HSE run on Si2CN4 in Aea2, interstitial Mo finished: shortest Mo–C separation, defect charge -3 = 2.09 Å, shortest Mo–C separation, defect charge -4 = 2.05 Å
HSE06 on r2SCAN geometries run on amorphous In-Ga-Zn oxide (In:Ga:Zn = 3:1:1), Ga atom (bonded to 4 O; 3.25 Å from the defect) at an O vacancy holding one H (charge +1; as H on metal; the missing O was bonded to 3 In; nearest metals In at 2.0 Å, In at 2.1 Å, In at 2.3 Å, Zn at 2.8 Å and Ga at 3.3 Å) (remark: such values missed their lab check; a learned potential made the glass; includes a lasting rearrangement of the glass) finished: C_Q (e²qQ/h) of ⁷¹Ga = -18.2 MHz
DD-PBE0 on HSE06 geometries run on diamond cubic Si, vacancy-lithium pair (V_Si–Liᵢ), charge +1, spin 1, about C3v symmetry, nucleus: Si with 4 Si at 2.36 Å, 5.82 Å from the atom with the most spin, mean of 3 alike finished: ∫(ρ↑ − ρ↓) dV over the atom's Voronoi cell = 0.013 electrons
LAK on r2SCAN geometries run on amorphous In-Ga oxide (In:Ga = 1:5), O atom (bonded to 1 In and 2 Ga; 2.64 Å from the defect) at an O vacancy holding one H (charge -1; as H on metal; the missing O was bonded to 1 In and 2 Ga; nearest metals Ga at 1.6 Å, In at 1.7 Å, Ga at 2.2 Å, Ga at 3.3 Å and In at 3.4 Å) (remark: such values missed their lab check; a learned potential made the glass; metals trap two of the electrons, and in HSE06 such forms are almost never as stable as charge +1; includes a lasting rearrangement of the glass) finished: nuclear quadrupole coupling constant C_Q of ¹⁷O = 5.56 MHz
HSE run on Si vacancy near the interface of nitrided SiO2 on Si0.75Ge0.25(110) strained to Si, 2.7 Å deep in Si₀.₇₅Ge₀.₂₅ from interface 1, site coordinated by 2 Ge and 2 Si (remark: one site in one model; a nearby site is lower; a lower state of another sort isn't counted; the defect moves or rebonds away from this site; includes a wider rearrangement of the stack; its rebonding leaves an atom further out short of a bond; this method missed its lab check) finished: effective U for charge state -1 = 0.22 eV
PBEsol ΔSCF on r2SCAN+rVV10 geometries run on clean (101̄0)-oriented GaN surface, surface N atom (bonded to 3 Ga, and to In of the adsorbate; level with the adsorbate-free surface's top heavy atom) beside intact adsorbed InMe3, surface concentration Γ = 1.01 nm⁻² (remark: its lab check passed, but had no case like this; at best metastable, as a reacted form is lower) finished: EB(N 1s) (adsorbate-free surface E_vac = 0, calibrated to one experimental line) = 401.89 eV, N 1s core-level shift with respect to the substrate line = -0.19 eV
r2SCAN+rVV10 run on α-cristobalite SiO₂(101) surface with a single-silanol density of 4.9 nm⁻², reaction O-BEt2* + O3 → O-BEt(OOOEt)* (oxidant's insertion; following O-H* + BEt3 → O-BEt2* + C2H6; the grafted B is bonded to one O of the surface), 1.63 nm² supercell (remark: not checked against measurements; a state may be no true minimum; an electron probably moves on adsorption; the surface has already gained unpaired spins) finished: adsorption energy before reaction (negative if bound) = -1.01 eV
HSE run on alpha-Al2O3 in R-3c, Na on Al's site (remark: the host's gap may be too narrow) finished: trap level Et − Ev (0/-) = 1.21 eV
ωB97M-V/SMD//B3LYP-D4 run on aqueous-phase scission of the Si-N linkage of the cluster Si(NH₂)₂(OH)-NH₂ (model for Si3N4) by HO₂⁻, keeping the anion's O-O bond unbroken, associative pathway, 3 additional explicit waters, etchant concentration 1 mol/L (remark: this method missed its lab check; the change with temperature is unreliable; ωB97M-V's Si-N barriers are far below those from measured etch rates) finished: Gibbs free energy barrier at 80 °C (largest rise from the reactants or any preceding minimum) = 48.4 kJ/mol, log10 of the pseudo-first-order Eyring rate constant per bond in s⁻¹ at 80 °C and 1 mol/L etchant = 5.7
r²SCAN run on ZnO in P6₃mc, substitutional Hg on the Zn site at a pure-edge threading dislocation (b = a), Burgers vector 1/3⟨11-20⟩, line along [0001], glide plane (1-100), core structure: 8 ring, one defect per 10.4 Å of line (remark: this method missed its lab check in Si) finished: defect–dislocation interaction energy at defect charge q = 0, with attraction counted as positive = 0.93 eV
r²SCAN run on 4H-SiC in P6₃mc, beryllium-fluorine pair (Be_Si–Fᵢ), ground-state configuration in each charge state (remark: not checked against measurements) finished: relaxation volume in charge state 0 = 9.0 Å³, dE_f/dε for biaxial strain in the (001) plane, tension positive, q = 0 = -122 meV/%, rate of change of the formation energy with uniaxial-stress tensile strain along [100], q = 0, lowest value over orientations = -67 meV/%, dE_f/dε for uniaxial stress ∥ [100] (ε > 0 in tension, q = 0, max. over orientations) = -13 meV/%
r²SCAN run on beta-Si₃N₄, hafnium-vacancy pair (Hf_Si–V_N), N site with 3 Si ligands, mean bond length 1.73 Å, net spin moment 0 μB when the charge is +3 and 1 μB when it is +2, metastable geometry at charge +2 (remark: one charge is never the lowest (negative U); one charge would lose its carrier to a band; this method missed its lab check) finished: trap level Et − Ev (3+/2+) = -0.23 eV, trap depth Ec − Et (3+/2+) = 5.22 eV